Computed values

triclinic Zn3V4(PO4)6(010) (P-1) (terminated by O (out of VO3) over VO2 (out of VO3) and P) was studied in r2SCAN+U, where its outward relaxation of surface O atoms relative to the slab center equals -0.18 Å. Within r2SCAN+U, rhombohedral NiPdO3(0001) (R-3) (terminated by Ni over 3 O) is found to have an outward relaxation of surface Ni atoms relative to the slab center of -0.44 Å. cubic Sr2Ir(331) (Fm-3m) (terminated by Sr over Ir) was studied in DFT-r2SCAN, where its outward relaxation of surface Sr atoms relative to the slab center equals -0.06 Å. Within r2SCAN+U, triclinic CrSiF6(10-1) (P-1) (terminated by F over F and F) is found to have an outward relaxation of surface F atoms relative to the slab center of 0.07 Å. monoclinic V4O3F9(001) (C2) (terminated by a half-occupied layer of O over F) was studied in r2SCAN+U, where its outward relaxation of surface O atoms relative to the slab center equals -0.21 Å. triclinic RbSb2(PO4)(SO4)2(011) (P-1) (terminated by Rb over O) was studied in DFT-r2SCAN, where its outward relaxation of surface Rb atoms relative to the slab center equals -0.41 Å. Within r2SCAN+rVV10, monoclinic MgAu2F8(110) (C2/m) (terminated by F over AuF) is found to have an outward relaxation of surface F atoms relative to the slab center of 0.42 Å. Within DFT-r2SCAN, monoclinic Sc5S6(10-1) (C2/m) (terminated by Sc5S6 over Sc5S6) is found to have an outward relaxation of surface Sc atoms relative to the slab center of -0.18 Å. Within r2SCAN+U, the (100) surface of NiNb2O6 (Pbcn) (ending in half a plane of Ni over O) is found to have an outward relaxation of surface Ni atoms relative to the slab center of -0.47 Å. Within DFT-r2SCAN, the (310) surface of Sr4CaO5 (I4/m) (ending in Sr4CaO5 over Sr4CaO5) is found to have an outward relaxation of surface O atoms relative to the slab center of -0.08 Å, an outward relaxation of surface Sr atoms relative to the slab center of 0.00 Å and an outward relaxation of surface Ca atoms relative to the slab center of -0.15 Å. wadeite-type Rb2TiSi3O9(10-12) (terminated by O (out of SiO) over O (out of RbO), O, Rb (out of RbO), O, Si, Si (out of SiO) and Rb) was studied in DFT-r2SCAN, where its outward relaxation of surface O atoms relative to the slab center equals 0.17 Å. rhombohedral Mn2GaCr3Se8(11-20) (R-3m) (terminated by a half-occupied layer of Se over a half-occupied layer of Cr, a half-occupied layer of Se and Mn2GaCrSe4) was studied in DFT-r2SCAN, where its outward relaxation of surface Se atoms relative to the slab center equals -0.01 Å. Within DFT-r2SCAN, triclinic CuWO4(100) (P-1) (terminated by a half-occupied layer of Cu over 2 O, 2 O, W, W, 2 O, 2 O and 2 Cu) is found to have an outward relaxation of surface Cu atoms relative to the slab center of -0.87 Å. The (010) surface of Cu2MgSiS4 (Pmn21) (ending in 2 S over 2 Cu) was studied in DFT-r2SCAN, where its outward relaxation of surface S atoms relative to the slab center equals 0.07 Å. triclinic Ba2V2O7(010) (P-1) (terminated by O over O, O, O and BaO) was studied in DFT-r2SCAN, where its outward relaxation of surface O atoms relative to the slab center equals 0.05 Å. monoclinic Ca2Ti3O8(31-1) (C2/m) (terminated by 2 O over Ti) was studied in DFT-r2SCAN, where its outward relaxation of surface O atoms relative to the slab center equals -0.01 Å. Within DFT-r2SCAN, the (0001) surface of AgBiO3 (R-3) (ending in Ag over 3 O) is found to have an outward relaxation of surface Ag atoms relative to the slab center of -0.51 Å. rhombohedral LaIr3(10-11) (R-3m) (terminated by a half-occupied layer of La over Ir) was studied in DFT-r2SCAN, where its outward relaxation of surface La atoms relative to the slab center equals -0.30 Å. Within DFT-r2SCAN, trigonal Rb2PtC2(21-30) (P-3m1) (terminated by Rb over PtC2) is found to have an outward relaxation of surface Rb atoms relative to the slab center of -0.05 Å. orthorhombic SrCaCuGeSi2(111) (Fmmm) (terminated by CuSi over SrCa) was studied in DFT-r2SCAN, where its outward relaxation of surface Cu atoms relative to the slab center equals -0.39 Å and its outward relaxation of surface Si atoms relative to the slab center equals 0.03 Å. tetragonal MgMo2Si2(100) (P4/mbm) (terminated by a half-occupied layer of Mg over Si) was studied in DFT-r2SCAN, where its outward relaxation of surface Mg atoms relative to the slab center equals 0.05 Å. Within r2SCAN+rVV10, tetragonal Rb2HgSnTe4(100) (I-42m) (terminated by 2 Te over Rb2HgSn) is found to have an outward relaxation of surface Te atoms relative to the slab center of 0.04 Å. Within r2SCAN+U, trigonal Na14Mn2O9(0001) (P-3) (terminated by 3 Na over 3 O) is found to have an outward relaxation of surface Na atoms relative to the slab center of 0.01 Å. orthorhombic ZrAu3(001) (Pmmn) (terminated by 2 Au over ZrAu) was studied in DFT-r2SCAN, where its outward relaxation of surface Au atoms relative to the slab center equals -0.05 Å.